compound & case & experiment & functional & theoretical band gap E_g [eV] \\
\hline
CuGaAl & thin (110)-oriented layer, approximately 8 Å thick, with Zn on the outermost Al sites & - & PBE & 0.0 \\
alpha-copper indium diselenide (110) & t_film = 4.2 Å & bulk CuInSe2 (I-42d): band gap = 1.0 eV & AM05 & 1.4 \\